First-principles data

Task: estimate the r2SCAN+rVV10 result for LiIn2PaTe4 in P2/m.
Answer: intensity reflection coefficient at 450 nm 43 %, intensity reflection coefficient at 550 nm 41 %, intensity reflection coefficient at 633 nm 41 % and intensity reflection coefficient at 650 nm 40 %

Task: estimate the r2SCAN meta-GGA result for CaMg2Ga10 in Fmmm.
Answer: width of the photon-energy range with hyperbolic dispersion 0.00 eV and ⟨ε2^inter⟩ (800–2500 nm) 74

Task: estimate the r2SCAN + SOC result for NaLiCd2Cl6 in R3.
Answer: VB spin splitting 11 meV and conduction-band spin splitting 0.00 meV

Q: What does r2SCAN+U shifted to the HSE06 gap give for Sr2Fe3Sb(PO4)6 in R3?
A: The direct absorption onset at α = 1 μm⁻¹ is 4.12 eV, the theoretical absorption onset relative to the band gap is 0.12 eV, the direct absorption onset at α = 10 μm⁻¹ is 4.36 eV, the optical absorption coefficient for vertical transitions at a wavelength of 589 nm is 0.00 per μm and the theoretical maximum power conversion efficiency of a 0.5 μm thick solar cell from direct absorption is 0.0 %.

Task: estimate the HSE06 hybrid DFT result for C8H12N2O4S2Zn in P21.
Answer: theoretical VBM–CBM gap 5.39 eV

Q: What does r2SCAN+rVV10 give for C12H6F4 in P-1?
A: The effective mass of electrons is 2.00 mₑ.

Q: What does r2SCAN meta-GGA give for Sc3Zr2N4 in C2/m?
A: The DOS(EF) is 0.29 per eV per atom.

Q: What does r2SCAN meta-GGA give for Ca2Au3Ge2 in C2/m?
A: The real permittivity ε′ at 633 nm is -2.8 and the imaginary relative permittivity (2nk) at 633 nm is 20.

Q: What does r2SCAN meta-GGA give for BiGa2AlS6 in C2/c?
A: The energy above the hull (EAH) is 107 meV/atom, the cohesive energy of the solid is 3.65 eV atom⁻¹, the mass density is 4.03 g/cc and the formation energy with SOC is -0.685 eV atom⁻¹.

Task: estimate the r2SCAN+rVV10 result for Tl2B2S5 in Cmcm.
Answer: n(Tl 6s) per atom summed over filled states 1.9, centroid of the occupied Tl 6s PDOS (E_VBM = 0) -3.88 eV, n(Tl 6p) per atom summed over filled states 0.9, n(B 2p) per atom summed over filled states 2.3, n(S 3p) per atom summed over filled states 4.3 and centroid of the occupied S 3p PDOS (E_VBM = 0) -3.07 eV

Task: estimate the r2SCAN meta-GGA result for Ta4SiC2As in P-6m2.
Answer: n(Ta 5d) per atom summed over filled states 4.0, Ta 5d-band center vs. EF (occupied states) -4.00 eV, n(Si 3p) per atom summed over filled states 2.9, Si 3p-band center vs. EF (occupied states) -3.43 eV, n(C 2p) per atom summed over filled states 3.3 and C 2p-band center vs. EF (occupied states) -5.26 eV

Task: estimate the r2SCAN meta-GGA result for cubic Laves phase NpNi2.
Answer: EFG tensor eigenvalue Vzz for Ni -3.20 ×10²¹ V/m², asymmetry parameter of the electric field gradient at Ni 0.04, Ni quadrupolar coupling magnitude 12.5 MHz and Ni NQR frequency ν_NQR (highest line) 6.26 MHz